Calculated properties

formula & symmetry & case & method & remark & M_tot per cell [Bohr magnetons] & maximum spin magnetic moment on a single atom [Bohr magnetons] \\
\hline
Al2InN3 & #156 & Pb incorporated on the Al sublattice (Pb(Al)) (site 2 of 4), 25% Pb substitution & DFT-PBEsol & doubtful: the moment doesn't fit the electron count, so bands are partly filled on this k-mesh & 0.654 & 0.210 \\
Cd2MgO4Zn & #6 & As incorporated on the O sublattice (As(O)) (next to 1 Cd, 1 Mg and 2 Zn), 6.25% As substitution & mBJ & - & 1 & 0.399 \\
Mg3O5Zn2 & #166 & P incorporated on the O sublattice (P(O)) (next to 3 Mg and 3 Zn), on 1 of 20 sublattice sites & PBEsol+D3(BJ) & doubtful & 0.357 & 0.137 \\
WZ AsIn & - & neutral As-on-In antisite (As(In)), supercell of 36 atoms & DFT-PBEsol & doubtful & 0.248 & 0.019 \\
BiLi2NbO6 & #148 & Sn incorporated on the Bi sublattice (Sn(Bi)), on 1 of 4 sublattice sites & revPBE & - & 1 & 0.073 \\
GeO8SiSn2 & #3 & Al incorporated on the Ge sublattice (Al(Ge)), on 1 of 4 sublattice sites & DFT-PBEsol & - & 0.998 & 0.091 \\
Al2AsO8P & #82 & Cd incorporated on the Al sublattice (Cd(Al)), on 1 of 4 sublattice sites & PBE+D3 & doubtful & 0.000 & 0.000 \\
MoO4W & #187 & neutral Mo vacancy (V(Mo)), supercell of 24 atoms & DFT (LDA) & doubtful & 0.102 & 0.022 \\